Simulation summary

Compound, System, Functional, Remark, Result
CH₃CH₂I adsorbed on Mo(110) already carrying 1.7 C₆H₆ adsorbates per square nanometre, in-plane cell area 1.75 nm², rev-vdW-DF2, -, Bader charge on the adsorbate (net) -0.23 e; adsorbate-induced work function change -0.19 eV; largest harmonic frequency of the adsorbed species 3065 1/cm
OH adsorbed on the (111) face of iridium with an existing adlayer of 1.2 EtCp/nm², in-plane cell area 1.61 nm², rev-vdW-DF2, -, Bader charge on the adsorbate (net) -0.46 e; adsorbate-induced work function change 0.05 eV; largest harmonic frequency of the adsorbed species 3615 1/cm
Ni(CH2CHCH)Cp adsorbed on Ni/Si-terminated NiSi(010) (axes b < a < c), -, rev-vdW-DF2, "an adsorbate's ring lies on the surface, and has nearly left its metal", Bader charge on the adsorbate (net) -2.25 e; work function shift on adsorption at 1 adsorbate per 1.16 nm² -0.90 eV; largest harmonic frequency of the adsorbed species 3073 1/cm
Cu(P(CH3)3) adsorbed on Al/Cu-terminated η2-CuAl(001) (axes b < c < a), -, rev-vdW-DF2, -, Bader charge on the adsorbate (net) -0.43 e; work function shift on adsorption at 1 adsorbate per 1.23 nm² -0.87 eV; largest harmonic frequency of the adsorbed species 3040 1/cm
SiMe2(NMe2)2 adsorbed on amorphous Al2O3 with 7.2 F per nm², "coverage 0.90 per nm², intact", r²SCAN+rVV10, "one small patch, and a learned potential made the glass; the surface is metastable, as it has a lower form", "Bader charge on the adsorbate (net, positive for electron loss) 0.08 e; E_vac(after adsorption) − E_vac(before adsorption) -2.32 eV"
"CH₂CH₂OH on Ru(0001) precovered with C7H11 (2,4-dimethylpentadienyl) at 1.3 per nm²", "1.59 nm² cell, dmpd: 2,4-dimethylpentadienyl", rev-vdW-DF2, -, Bader charge on the adsorbate (net) -0.30 e; adsorbate-induced work function change -0.23 eV; largest harmonic frequency of the adsorbed species 3505 1/cm
Ti(CH3CH(CH3)O)4 adsorbed on Si-terminated C54-TiSi2(111) precovered with 3.3 N(CH3)2 per nm², in-plane cell area 1.82 nm², rev-vdW-DF2, -, Bader charge on the adsorbate (net) -0.05 e; adsorbate-induced work function change 0.21 eV; largest harmonic frequency of the adsorbed species 3022 1/cm
CHC(O)CCHCHC/Pt(111), -, rev-vdW-DF2, -, Bader charge on the adsorbate (net) -0.33 e; work function shift on adsorption at 1 adsorbate per 1.29 nm² -0.12 eV; largest harmonic frequency of the adsorbed species 3049 1/cm
O2 adsorbed on Rh(211) precovered with 1.7 (EtCp) per nm², 1.78 nm² cell, rev-vdW-DF2, it may split as it lands, Bader charge on the adsorbate (net) -0.72 e; adsorbate-induced work function change 0.18 eV; largest harmonic frequency of the adsorbed species 738 1/cm
CH2 adsorbed on Si-terminated NiSi2(111) precovered with 7.8 O per nm², 1.15 nm² cell, rev-vdW-DF2, the surface itself rearranges; the layer rearranges into a lower form than its reference; an adsorbed state may be short-lived; the layer has a lower arrangement that the search missed; the search may have missed a lower arrangement of the layer; may include a further rebuilding of the surface, Bader charge on the adsorbate (net) -0.81 e; adsorbate-induced work function change -0.16 eV; largest harmonic frequency of the adsorbed species 3066 1/cm
Co(CH₂CHCH₂)(CO)₃* on Co/Si-terminated CoSi(100) precovered with 2.6 N(CH₃)₂/nm², in-plane cell area 1.56 nm², rev-vdW-DF2, an adsorbed state may be short-lived, Bader charge on the adsorbate (net) -1.05 e; adsorbate-induced work function change 0.05 eV; largest harmonic frequency of the adsorbed species 3134 1/cm
Al(CH₃)₂ adsorbed on the N(CH₃)₂-precovered Al-terminated Al₃Ti(110) surface (3.6 N(CH₃)₂/nm²), in-plane cell area 1.4 nm², rev-vdW-DF2, "the layer rearranges into a higher form than its reference, and a lower one may exist; an adsorbed state may be short-lived", Bader charge on the adsorbate (net) -0.01 e; adsorbate-induced work function change 0.30 eV; largest harmonic frequency of the adsorbed species 3043 1/cm
RhCl adsorbate on the RhAl(110) slab with mixed Al–Rh termination and a pre-existing I adlayer of 4.9 atoms/nm², in-plane cell area 1.01 nm², rev-vdW-DF2, -, Bader charge on the adsorbate (net) -1.18 e; adsorbate-induced work function change 0.11 eV; largest harmonic frequency of the adsorbed species 287 1/cm
CH₃* on Al/Co-terminated CoAl(110) precovered with 3.3 PF₃/nm², in-plane cell area 0.91 nm², rev-vdW-DF2, -, Bader charge on the adsorbate (net) -0.54 e; adsorbate-induced work function change -0.23 eV; largest harmonic frequency of the adsorbed species 2912 1/cm
"HNMe2 adsorbed on fluorinated MgO(111), with 13.1 bridging F per nm²", "molecular adsorbate, areal density 1.09 nm⁻²", r²SCAN+rVV10, -, "Bader charge on the adsorbate (net, positive for electron loss) 0.03 e; E_vac(after adsorption) − E_vac(before adsorption) -0.51 eV"
Mo((CH3)3CN)2 adsorbed on Mo/Si-terminated tetragonal MoSi2(110), -, rev-vdW-DF2, -, Bader charge on the adsorbate (net) -0.85 e; work function shift on adsorption at 1 adsorbate per 1.61 nm² -0.67 eV; largest harmonic frequency of the adsorbed species 3011 1/cm
Ni(dmap)2 adsorbed on Al/Ni-terminated NiAl(110) precovered with 11.0 H per nm², "1.64 nm² cell, dmap: 1-dimethylamino-2-propoxide", rev-vdW-DF2, -, Bader charge on the adsorbate (net) -0.75 e; adsorbate-induced work function change -1.48 eV; largest harmonic frequency of the adsorbed species 3081 1/cm
Si-terminated IrSi(011) (axes b < a < c) with 15.3 Si per nm² preadsorbed plus adsorbed atomic F, in-plane cell area 1.57 nm², rev-vdW-DF2, the surface itself rearranges; the layer is metastable, Bader charge on the adsorbate (net) -0.86 e; adsorbate-induced work function change 0.13 eV; largest harmonic frequency of the adsorbed species 623 1/cm
Al(CH3CH(CH2)CH3)3 adsorbed on Al-terminated RuAl(100) precovered with 6.2 CO per nm², in-plane cell area 1.61 nm², rev-vdW-DF2, "the layer rearranges into a higher form than its reference, and a lower one may exist; an adsorbed state may be short-lived", Bader charge on the adsorbate (net) -0.05 e; adsorbate-induced work function change 0.06 eV; largest harmonic frequency of the adsorbed species 3025 1/cm
adsorbed H atom on δ-phase Ni₂Si(100) (setting b < a < c) with Ni termination and a precoverage of 5.7 I per nm², in-plane cell area 1.05 nm², rev-vdW-DF2, -, Bader charge on the adsorbate (net) -0.18 e; adsorbate-induced work function change -0.11 eV; largest harmonic frequency of the adsorbed species 1384 1/cm
atomic F on Si-terminated Mo₃Si(110) with 17.7 Si per nm² preadsorbed, in-plane cell area 1.35 nm², rev-vdW-DF2, the search may have missed a lower arrangement of the layer, Bader charge on the adsorbate (net) -0.87 e; adsorbate-induced work function change 0.29 eV; largest harmonic frequency of the adsorbed species 602 1/cm
AlH(N(CH3)3) adsorbed on Al-terminated D023-ZrAl3(110), -, rev-vdW-DF2, -, Bader charge on the adsorbate (net) -0.26 e; work function shift on adsorption at 1 adsorbate per 1.47 nm² -1.11 eV; largest harmonic frequency of the adsorbed species 3042 1/cm
SiCl₄_ad on the Si termination of tetragonal WSi₂(112) already bearing Br adatoms at an areal density of 6.4 nm⁻², in-plane cell area 1.24 nm², rev-vdW-DF2, the surface itself rearranges; the layer rearranges into a lower form than its reference; the layer has a lower arrangement that the search missed, Bader charge on the adsorbate (net) -0.01 e; adsorbate-induced work function change 0.02 eV; largest harmonic frequency of the adsorbed species 594 1/cm
EtOH adsorbed on bare rutile GeO2(110), "molecular adsorbate, areal density 0.93 nm⁻²", r²SCAN+rVV10, -, "Bader charge on the adsorbate (net, positive for electron loss) 0.11 e; E_vac(after adsorption) − E_vac(before adsorption) -1.04 eV"
Si(CH₃)₂(CHCH₂) adsorbed on Al/Cu-terminated θ-CuAl₂(101), -, rev-vdW-DF2, -, Bader charge on the adsorbate (net) -1.48 e; work function shift on adsorption at 1 adsorbate per 1.41 nm² -0.30 eV; largest harmonic frequency of the adsorbed species 3020 1/cm
SiH₂CH₃ adsorbed on the CH₃-precovered Si-terminated CoSi₂(111) surface (5.4 CH₃/nm²), in-plane cell area 1.12 nm², rev-vdW-DF2, the surface itself rearranges, Bader charge on the adsorbate (net) -0.16 e; adsorbate-induced work function change -0.23 eV; largest harmonic frequency of the adsorbed species 3040 1/cm
H₂O on the Si-terminated (101̄2) surface of TaSi₂ precovered with 11.8 O/nm², in-plane cell area 1.53 nm², rev-vdW-DF2, the surface itself rearranges; the layer rearranges into a lower form than its reference, Bader charge on the adsorbate (net) -0.06 e; adsorbate-induced work function change -0.45 eV; largest harmonic frequency of the adsorbed species 3565 1/cm
"SiH3(NMe2) adsorbed on hydroxylated monoclinic ZrO2(001), with 7.5 bridging OH per nm²", "molecular adsorbate, areal density 0.93 nm⁻²", r²SCAN+rVV10, "at best metastable, as a reacted form is lower in r2SCAN+rVV10", "Bader charge on the adsorbate (net, positive for electron loss) 0.21 e; E_vac(after adsorption) − E_vac(before adsorption) -0.06 eV"